{"compound": "L12 FePt3", "space_group": "Pm-3m", "system": "Fe_Pt + Pt_Fe antisite pair, charge: 0", "method": "DFT-r2SCAN", "defect formation energy E_form of a closely spaced antisite pair [eV]": 1.01}
{"compound": "Ba5ScTi4O15", "space_group": "Cm", "system": "Sc_Ti + Ti_Sc antisite pair, charge: 0", "method": "DFT-r2SCAN", "defect formation energy E_form of a closely spaced antisite pair [eV]": -0.08}